formula; space group; method; result
Ta₂NbWC₃; R3m; MS-B86bl; density of states within about 0.4 eV of the Fermi level 0.365 states/eV per atom
Hf₂Ir₂CoNiAl₂; P4̄m2; GGA-PBEsol; "density of states within about 0.4 eV of the Fermi level 0.524 states/eV per atom; spin polarisation near the Fermi level 8.82 %; largest spin moment on one atom 1.006 μB"